Simulation summary

When the reaction O-H* + Mo(C6H6)2 → O-Mo(C6H6)(C6H6·H)* at a full inhibitor layer of acetic acid (bound by AcOH + OH* → C2H3O2* + H2O; 3.4 per nm²), less one molecule per cell, on a-SiO<sub>2</sub> with an OH site density of 4.1 sites/nm² (1.45 nm² periodic slab model) is calculated with r2SCAN+rVV10 (remark: not checked against measurements; a structure isn't fully relaxed; an unconfirmed saddle; one patch of a glass that a learned potential made; the slab has a lower form), the transition-state energy (relative to the separated reactants) is 1.17 eV and the shift of the transition-state energy by the inhibitor (inhibited less uninhibited surface, each at its best site) is 1.17 eV.
When the aqueous conversion of [Pb(HO2)(OH)(H2O)2] (distorted seesaw, singlet, ligand bound by 1 O, protonated at O) to [Pb(H2O2)(OH)2] (trigonal pyramidal, singlet, ligand bound by 1 OH, protonated at O and coordinated O) (balanced by liquid water; ligand, in any protonation state: peroxide) is calculated with r2SCAN-D4/SMD//B3LYP-D4 with no outer waters (remark: not checked against measurements), the standard Gibbs energy change at 25 °C is 4.9 kJ/mol.
We ran harmonic transition-state theory on optB88-vdW//rev-vdW-DF2 on the formation of AlH<sub>2</sub>* and Me-amd* from AlH<sub>2</sub>(Me-amd)* on the IrAl(110) surface terminated by aluminum and iridium (Me-amd: N,N'-dimethylacetamidinate) (remark: the same calculation in rev-vdW-DF2 missed its lab check on barriers; a bond is so stretched that an adsorbate may be little more than its pieces; the barrier may be far too high, as the path may not begin at the reactant's lowest pose; DFT didn't follow the whole path) and found that its log10 of the forward rate constant in s⁻¹ (200 °C) is -8.0, its log10 of the forward rate constant in s⁻¹ (300 °C) is -4.8, its log10 of the forward rate constant in s⁻¹ (400 °C) is -2.6 and its log10 of the backward rate constant in s⁻¹ (300 °C, per site at unit coverages) is 5.7.
We ran r2SCAN+rVV10 on F-covered Ge(100) at 12.5 F atoms/nm², starting from the clean p(2×2) buckled-dimer surface (in-plane supercell area: 1.28 nm2) (remark: a rebuilt layer, which a real surface needn't reach; this method missed its lab check on level shifts) and found that its highest occupied level of the slab (relative to vacuum) is -7.27 eV and its lowest unoccupied level of the slab (relative to vacuum) is -6.14 eV.